Simulation summary

| formula | space group | theory | modulus of rigidity (G) [GPa] | tensile modulus [GPa] |
|---|---|---|---|---|
| WTa2Si | P42/nbc, no. 133 | DFT-r2SCAN | 124 | 318 |
| K2MnRhH6 | Fm-3m | DFT-r2SCAN | 33 | 80 |
| Sr23ZnZr4O32 | Cm | DFT-r2SCAN | 55 | 137 |
| Au3PdMo7Ta | C2/m, no. 12 | DFT-r2SCAN | 76 | 205 |
| Li2Cu4Cd4ZnIn4GeSe16 | Pmm2 | r²SCAN+rVV10 | 19 | 51 |
| AlLa4N3 | P4mm, no. 99 | DFT-r2SCAN | 47 | 120 |
| GaCrMo2O8 | Cmm2 | r²SCAN+U | 114 | 294 |
| TaCo2AsO6 | R-3, no. 148 | r²SCAN+U+rVV10 | 34 | 87 |
| pyrochlore Mn2Lu2O7 | - | DFT-r2SCAN | 126 | 318 |
| CrB-type NiZr | - | DFT-r2SCAN | 39 | 108 |
| YPd5Tl2 | I4/mmm | DFT-r2SCAN | 37 | 99 |
| Hf2GeSiAs2 | P-4m2, no. 115 | DFT-r2SCAN | 80 | 199 |
| Lu2Ba3O6 | I4/mmm, no. 139 | DFT-r2SCAN | 43 | 111 |
| SrCa3 | Pm-3m | DFT-PBEsol | 8 | 20 |
| MnNbSi | Pnma, no. 62 | DFT-r2SCAN | 122 | 301 |
| ZrTiSn2O6 | R3 | DFT-r2SCAN | 21 | 52 |